| formula | case | functional | remark | solute trapping energy at the most stable trap site relative to an interstitial site in bulk Rh, negative if trapped [eV] |
|---|---|---|---|---|
| O at the fcc Rh Σ9 (221)[11̄0] symmetric tilt GB | solute coverage of one atom per 0.87 nm² | PBEsol | the same calculation in r2SCAN missed its lab check | -1.23 |